Calculated properties

Compound & Case & Theory & Remark & Result \\
\hline
glassy In2O3 & In atom (neighbours O at 2.04, 2.06, 2.09 and 2.10 Å; nearest metal In at 3.29 Å; 2.84 Å from the defect) at interstitial H (charge +1; as a hydroxyl; nearest metals In at 2.7 Å, In at 2.8 Å, In at 3.1 Å, In at 3.2 Å and In at 3.2 Å) & HSE06 ΔSCF on r2SCAN geometries & not checked against measurements; a learned potential made the glass; includes a lasting rearrangement of the glass; without the cell's charged background, about 0.2 eV higher per unit of positive charge & In 3d XPS binding energy shift vs. the mean over In atoms in the defect-free film 0.93 eV \\
amorphous oxide with a metal composition of In:Ga:Zn = 10:1:1 & In atom (with a share of the trapped electrons; neighbours O at 2.16, 2.23, 2.33 and 2.55 Å; nearest metal In at 3.20 Å; 3.32 Å from the defect) at interstitial H (charge -1; as a hydroxyl; nearest metals In at 2.5 Å, In at 2.8 Å, In at 2.8 Å, Ga at 2.8 Å and Zn at 2.9 Å) & HSE06 ΔSCF on r2SCAN geometries & not checked against measurements; a learned potential made the glass; it may ionize in a larger cell; metals trap two of the electrons, and in HSE06 such forms are almost never as stable as charge +1; includes a lasting rearrangement of the glass; without the cell's charged background, about 0.2 eV higher per unit of positive charge & In 3d XPS binding energy shift vs. the mean over In atoms in the defect-free film -0.74 eV \\
amorphous oxide with a metal composition of In:Ga:Zn = 3:1:2 & metal with a share of the trapped electrons at interstitial H (charge -1; with two electrons trapped on metals) & HSE06 ΔSCF on r2SCAN geometries & not checked against measurements; a learned potential made the glass; without the cell's charged background, about 0.2 eV higher per unit of positive charge; most sites may ionize in a larger cell; some sites aren't minima in HSE06; some sites include a lasting rearrangement of the glass; most sites are probably less stable than at charge +1 & average In 3d binding energy shift for 28 sites occupied by In, with respect to the In average in the defect-free film -0.50 eV; min. ΔBE(In 3d) (28 In sites, vs. mean In BE of the defect-free film) -1.31 eV; Eb(In 3d, highest of 28 In sites) − Eb(In 3d, defect-free film mean) -0.03 eV; average In 3d chemical shift for indium bonded to 3 O (10 sites, relative to the mean indium binding energy in the defect-free film) -0.54 eV; average In 3d chemical shift for indium bonded to 4 O (12 sites, relative to the mean indium binding energy in the defect-free film) -0.45 eV; average In 3d chemical shift for indium bonded to 5 O (6 sites, relative to the mean indium binding energy in the defect-free film) -0.54 eV \\
amorphous In-Ga-O with In:Ga = 1:1 & In atom (with a share of the trapped electrons; neighbours O at 2.10, 2.17, 2.40 and 2.64 Å; nearest metal In at 3.02 Å; 4.35 Å from the defect) at interstitial H (charge -1; as a hydroxyl; nearest metals Ga at 2.4 Å, Ga at 2.4 Å, Ga at 2.6 Å, In at 2.9 Å and In at 3.1 Å) & r2SCAN ΔSCF & not checked against measurements; a learned potential made the glass; it may ionize in a larger cell; metals trap two of the electrons, and in HSE06 such forms are almost never as stable as charge +1; includes a lasting rearrangement of the glass; without the cell's charged background, about 0.2 eV higher per unit of positive charge & In 3d XPS binding energy shift vs. the mean over In atoms in the defect-free film -0.56 eV \\